At the DFT (r2SCAN) level, Ga-doped monoclinic Hf$_{0.5}$Zr$_{0.5}$O$_{2}$ (P21/c) with Ga on 12.5% of cation sites and charge-compensating vacancies on 3.12% of O sites (-2% biaxial strain relative to the polar phase's (111) plane, lowest-energy orientation for this phase, one Hf$_{14}$Zr$_{14}$Ga$_{4}$O$_{62}$ SQS cell) (remark: not checked against measurements) shows a shortest edge of the pseudocubic cell of 5.055 Å, a middle edge of the pseudocubic cell of 5.134 Å and a longest edge of the pseudocubic cell of 5.343 Å.

At the PBEsol on r2SCAN+rVV10 geometries level, a self-standing CeO$_{2}$(111) film of 2 cationic layers derived from the bulk Fm-3m fluorite structure (no adsorbates) (remark: not checked against measurements) shows a surface energy (mean of both faces) of 0.82 J/m2, an energy relative to the bulk cubic (fluorite, Fm-3m) phase of 655.5 meV per cation and a magnitude of the difference between its faces' vacuum levels of 0.00 eV.

According to hybrid DFT (HSE06), Ni on Si's site in diamond cubic Si (Fd-3m) (charge -2, spin 1, about C3v symmetry, nucleus: Si with 4 Si at 2.36 Å, 5.9 Å from the atom with the most spin, mean of 6 alike) (remark: the isotropic part lacks core polarization) has a principal ²⁹Si hyperfine value (smallest in size) of -10.7 MHz, a principal ²⁹Si hyperfine value (middle in size) of -10.9 MHz and a principal ²⁹Si hyperfine value (largest in size) of -14.9 MHz.

According to rev-vdW-DF2, subsurface interstitial H under the Al-terminated Al3Ti(110) surface (1.4 H atoms/nm², most stable site 2.15 to 4.3 Å deep) (remark: this method missed its lab check on pure metals) has an absorption energy (H taken from gaseous ½ H2, negative if exothermic) of 0.08 eV and an energy relative to H on the surface of 0.23 eV.